Computed values

According to DFT (LDA), AsTaO4 (Cmmm) (under an applied pressure of 1.5 GPa) has a volume of 12 Å³/atom. According to DFT-PBE, Rb2CdHfS4 (P-6m2) has a volume of 32 Å³/atom.